formula & space group & theory & remark & result \\
\hline
IrNi2Pt2Rh2 & C2/m, monoclinic & DFT-r2SCAN & - & elastic constant (C46) 5.8 GPa \\
Hf8RuTe6 & Pmmn & DFT-r2SCAN & - & theoretical band gap 0.00 eV \\
Zr2PI2 & P-3m1 & r2SCAN+rVV10 & - & formation energy -1.34 eV/atom \\
IrK2Li3O6 & C2/m, monoclinic & DFT-HSE06 & - & theoretical band gap 1.25 eV \\
MgPd3Sn4Sr2 & P-4m2, tetragonal & DFT-r2SCAN & - & mean Bader basin volume (Sr) 20.0 Å³; mean Bader basin volume (Mg) 7.3 Å³; mean Bader basin volume (Pd) 25.7 Å³; mean Bader basin volume (Sn) 29.0 Å³ \\
LiCaNp2O8 & C2/m & DFT-r2SCAN & - & site moments (Np) 0.46 μB \\
CrNi6Sb & P4/mmm, tetragonal & DFT-r2SCAN & - & magnetisation 0.36 T; spin polarisation at Fermi level 35 % \\
InNa4Np3S8 & R-3m, rhombohedral & DFT-r2SCAN & - & formation energy -1.70 eV/atom \\
Cs2Hg5 & C2/m, monoclinic & DFT-r2SCAN & - & field gradient Vzz (Cs) 3.47 ×10²¹ V/m²; field gradient's asymmetry (Cs) 0.75; quadrupole coupling size (Cs) 0.288 MHz; highest NQR line (Cs) 0.058 MHz \\
CaO4RuSr & I4mm, tetragonal & DFT-r2SCAN & metallic, and in good metals electrons carry most of the heat & bulk over shear modulus 2.06; longitudinal sound speed 6.89 km/s; transverse sound speed 3.74 km/s; mean sound speed 4.17 km/s; Debye temperature 526 K; minimum lattice thermal conductivity 1.4 W/(m K) \\
Sb2S3 (antimony trisulfide) & R-3m, rhombohedral & r2SCAN + spin-orbit coupling & - & valence spin splitting 0.00 meV; valence spin splitting coefficient α 0.00 eV Å; conduction spin splitting 0.00 meV; conduction spin splitting coefficient α 0.00 eV Å \\
CsO6OsW & Imma, orthorhombic & DFT-r2SCAN & - & nearest neighbours (Os–O) 1.90 Å; nearest neighbours (W–O) 1.90 Å; nearest neighbours (Cs–O) 3.21 Å \\
Sc2CoIr & P4/mmm & DFT-r2SCAN & - & volume 16.1 Å³/atom \\
GePrRh & Pnma, orthorhombic & DFT-r2SCAN & - & states at the Fermi level 0.68 per eV per atom \\
VMn2Zn & P4/mmm & DFT-r2SCAN & - & magnetic moment 0.94 μB/atom \\
Br2Cd3O6Te2 & C2/m, monoclinic & r2SCAN+rVV10 shifted to the HSE06 gap & - & refractive index at 589 nm (along b) 2.03; refractive index at 589 nm (nearly perpendicular to the ab plane) 2.04; refractive index at 589 nm (at 5° from a) 2.12 \\